Within r²SCAN, of the electrons alone, at long wavelengths, NaBaTeF in #129 is found to have a refractive index of 2.035 and a birefringence of 0.097.